Calculated properties

Ta3O7F (Cmm2) | HSE06+D3, of the electrons alone, at long wavelengths | refractive index 2.145 | optical birefringence 0.331